Simulation summary

HSE06+D3(BJ) predicts that AsBi₄P in Cm, #8 has an E_form of 0.10 eV/atom.

r²SCAN gives NaSnCl₃ (sodium trichlorostannate) in R3c, #161 an E_form of -1.52 eV/atom.